| Crystal | Symmetry | System | Method | Remark | Result |
|---|---|---|---|---|---|
| tetragonal Hf2CuSb3 | P-4m2 | (100) face, outermost layer a half layer of HfSb2, subsurface HfCuSb | DFT (r2SCAN) | - | work function 4.42 eV |
| 2H-MoS2 | P63/mmc | Cl_S–V_Mo center | hybrid DFT (HSE06) | - | binding energy (positive if they attract) (Fermi level at the valence band's top) 1.52 eV; binding energy (positive if they attract) (Fermi level at mid-gap) 2.08 eV; binding energy (positive if they attract) (between neutral defects) 2.41 eV |
| Hf3NbC2N2 | R-3m | (0001) surface, ending in Hf over C | DFT (r2SCAN) | - | work function 4.61 eV |
| orthorhombic BeSnAsP | I212121 | (010) face, outermost layer As, subsurface a half layer of P and Be2Sn2, from the bulk band edges | hybrid DFT (HSE06) | - | electron affinity 3.92 eV |
| orthorhombic GeSb2Te4 | Pbam | (100) face, outermost layer Sb, subsurface Te and Te, from the bulk band edges | r2SCAN+rVV10 | - | ionization potential 4.38 eV |
| orthorhombic CsYCdSe3 | Cmcm | V_Se center, site 8f at 0 0.38 0.54 | r2SCAN+rVV10 with HSE06 band edges | further charges may be stable | zero phonon line (electron capture at charge +1) 1.99 eV; relaxation energy (electron capture at charge +1) 0.68 eV; mean phonon energy (electron capture at charge +1) 17 meV; lower bound on the Huang Rhys factor (electron capture at charge +1) 40.9; classical barrier to nonradiative capture (electron capture at charge +1) 0.64 eV; emission peak if radiative (electron capture at charge +1) 1.31 eV |
| orthorhombic Cu3PSe2S2 | Pmn21 | (110) face, outermost layer Cu, subsurface Se, from the bulk band edges | hybrid DFT (HSE06) | - | ionization potential 5.26 eV |
| Ti3Al0.5Ga0.5 | P63/mmc | random alloy | DFT (r2SCAN) | - | mixing energy 0.8 meV/atom; interaction parameter 0.013 eV per shared site; density 4.87 g/cm³; volume above Vegard's law 0.0 % |
| monoclinic AgPO3 | P21/c | Ag_i center, in the growth that favours it most | r2SCAN with HSE06 band edges | further charges may be stable | formation energy with Fermi level in mid gap 1.27 eV |
| orthorhombic Ba2Ge2Te5 | Pna21 | (100) face, outermost layer Te, subsurface Ge and Te | r2SCAN+rVV10 | - | surface energy 0.58 J/m² |
| orthorhombic LiZn(CO3)(OH) | Pmn21 | Li_Zn center | r2SCAN with HSE06 band edges | further charges may be stable | emission width at 300 K (electron capture at charge 0) 0.87 eV |
| CuAlTe2 | I-42d | N on Te's site, in the growth that favours it most | r2SCAN+rVV10 with HSE06 band edges | - | formation energy with Fermi level in mid gap 2.17 eV |
| ErPO4 | I41/amd | Er vacancy | hybrid DFT (HSE06) | 4f levels left out | transition level above valence band (-2/-3) 1.76 eV; transition level below conduction band (-2/-3) 6.33 eV |
| tetragonal perovskite SrHfO3 | - | Ce_Sr center, in the growth that favours it most | r2SCAN with HSE06 band edges | The perfect crystal gains by a distortion that a defect or a carrier set off in another calculation, so it is probably unstable at 0 K, and these numbers are for the undistorted form | formation energy with Fermi level at valence band top (charge +2) -6.52 eV; formation energy with Fermi level at valence band top (charge +1) -4.26 eV; formation energy with Fermi level at valence band top (charge 0) 1.02 eV; formation energy with Fermi level at valence band top (charge -2) 13.40 eV; formation energy with Fermi level at valence band top (charge -3) 18.89 eV |
| tetragonal ordered Cd0.5Zn0.5GeP2 | I-4 | Tm_Cd center | hybrid DFT (HSE06) | 4f levels left out | transition level above valence band (+1/0) 1.80 eV; transition level below conduction band (+1/0) 0.04 eV |
| triclinic BaCr2(P2O7)2 | P-1 | (001) face, outermost layer O, subsurface PO, from the bulk band edges | hybrid DFT (HSE06) | - | ionization potential 10.17 eV |